Computed values

## GaN (gallium nitride) (#194), optimized from the NiAs prototype
LDA results
energy relative to the wurtzite structure: 594.4 meV/atom